DFT results

Crystal & Symmetry & System & Method & Remark & ΔH$_{f}$ [eV per atom] & lab value \\
\hline
monoclinic LaLu$_{2}$Ni$_{4}$Zn$_{2}$ & C2/m & - & DFT (r2SCAN) & - & -0.4 & - \\
rhombohedral LuBiO$_{2}$ & R-3m & - & DFT-PBEsol & - & -2.5 & - \\
trigonal CaTiAs$_{2}$O$_{8}$ & P-3 & - & MACE-MPA-0 (machine-learned potential) & doubtful & -2.1 & - \\
trigonal Ge$_{3}$Si$_{8}$C & P3m1 & - & DFT-PBEsol & - & 0.2 & - \\
cubic NbRh$_{2}$ & Fd-3m & - & DFT (LDA) & - & -0.2 & - \\
tetragonal Cs$_{3}$H$_{2}$F & I4/mmm & - & DFT-PBEsol & - & -1.0 & - \\
monoclinic KP$_{3}$O$_{8}$ & C2/m & - & DFT-PBEsol & - & -2.2 & - \\
rhombohedral In$_{2}$Ga$_{2}$BAs$_{5}$ & R3m & - & MS0 & doubtful: it includes the strain energy of another functional's geometry & -0.1 & - \\
rhombohedral SrPdSb$_{2}$O$_{6}$ & R3 & - & vdW-DF2 & - & -1.5 & - \\
GaAlP2 & Pmm2 & - & DFT-PBEsol & - & -0.5 & - \\
monoclinic AgCrTe$_{2}$ & Cm & - & DFT (r2SCAN) & not the ground state & -0.3 & - \\
monoclinic W$_{2}$As$_{3}$ & C2/m & - & DFT (r2SCAN) & - & -0.1 & - \\
Sn6Ge7Si3 & Pm & - & GAM & doubtful: it includes the strain energy of another functional's geometry & 0.2 & - \\
tetragonal Mg$_{4}$LaGa$_{3}$ & P4/mmm & - & r²SCAN+SOC & - & -0.4 & - \\
monoclinic V$_{4}$Cu$_{5}$O$_{12}$ & C2/c & - & DFT-PBEsol & doubtful & -1.6 & - \\
rhombohedral DyRbSe$_{2}$ & R-3m & - & MACE-MPA-0 (machine-learned potential) & - & -1.8 & - \\
monoclinic Sr$_{2}$ZrPbO$_{6}$ & C2/m & - & hybrid DFT (HSE06) & - & -2.6 & - \\
triclinic Na$_{2}$Mo$_{2}$O$_{7}$ & P-1 & - & hybrid DFT (HSE06) & - & -2.0 & Na2Mo2O7 (Cmce): formation enthalpy = -2245.1 kJ/mol, or -2.1153 eV/atom (298 K) \\
SrPtGa6 & P4/mmm & - & DFT (LDA) & - & -0.5 & - \\
W2RuPt & Pmmm & - & DFT (r2SCAN) & - & -0.1 & - \\
MgAg5P & P4/mmm & - & optB86b-vdW & doubtful: it includes the strain energy of another functional's geometry & 0.0 & - \\
MoRhNiAg & P4mm & - & DFT (r2SCAN) & doubtful: it includes the strain energy of another functional's geometry & 0.3 & - \\
rhombohedral ZnPb$_{2}$Sn$_{2}$Te$_{5}$ & R3m & - & vdW-DF-C09 & - & -0.3 & - \\
Ba2 Ir1 O6 Zn1 & Fm3̄m, #225 & - & DFT (r2SCAN) & - & -2.0 & - \\
monoclinic Cu$_{3}$AgCd$_{2}$Si$_{2}$S$_{4}$Te$_{4}$ & C2 & - & DFT-PBEsol & - & -0.3 & - \\
Cu2HgPbS2Se2 & Fmm2 & - & DFT-PBEsol & - & -0.2 & - \\
monoclinic Li$_{9}$Zn$_{2}$ & C2/m & - & MACE-MPA-0 (machine-learned potential) & - & -0.1 & - \\
hexagonal NbMo$_{3}$S$_{2}$Se$_{6}$ & P-6m2 & - & rev-vdW-DF2 & - & -0.8 & - \\
orthorhombic Mn$_{2}$B$_{3}$ & Cmcm & spins ferromagnetic & DFT-PBEsol & - & -0.4 & - \\
Nb3Ta2W3 & Immm & - & DFT (r2SCAN) & - & 0.0 & - \\
orthorhombic MnAu$_{5}$ & Cmmm & - & DFT (r2SCAN) & - & -0.2 & - \\
rhombohedral PbCd$_{3}$Te$_{4}$ & R3m & - & DFT-PBEsol & - & -0.3 & - \\